[B3LYP-D4/C-PCM with no outer waters] [Hg(C2H4NO2)2(H2O)2] species in an aqueous medium, distorted octahedral, singlet, ligand bound by 2 amine N and 2 carboxyl O; ligand, in any protonation state: glycinate: largest harmonic vibrational wave number ν̃ = 3846 cm-1
[B3LYP-D4/C-PCM with no outer waters] [VO(C6H4O2)(OH)2(H2O)]− in water, distorted octahedral, singlet, ligand bound by 2 phenolic O; ligand, in any protonation state: catecholate: largest harmonic vibrational wave number ν̃ = 3846 cm-1
[B3LYP-D4/C-PCM with no outer waters] [Zr(C8H4O4)(OH)2(H2O)3] species in an aqueous medium, capped octahedral, singlet, ligand bound by 2 carboxyl O; ligand, in any protonation state: phthalate: largest harmonic vibrational wave number ν̃ = 3822 cm-1
[B3LYP-D4/C-PCM with no outer waters] [Pt(C3H2O4)(OH)(H2O)]− in water, square planar, singlet, ligand bound by 2 carboxyl O; ligand, in any protonation state: malonate: largest harmonic vibrational wave number ν̃ = 3784 cm-1
[B3LYP-D4/C-PCM with no outer waters] [Hg(NO3)(OH)(H2O)2] species in an aqueous medium, distorted seesaw, singlet, ligand bound by 1 O; ligand, in any protonation state: nitrate: largest harmonic vibrational wave number ν̃ = 3840 cm-1